First-principles data

With PBEsol, we obtain for SrSe3 (P-42_1m) (same cell size and shape as SrS3) a computed band gap of 0.59 eV.
With HSE06, we obtain for TlAgCd2F4Cl2 (I4mm) (at 1 GPa) (remark: doubtful: it relaxed to a cell whose proportions differ from the given one's by over 8%) a computed band gap of 2.73 eV.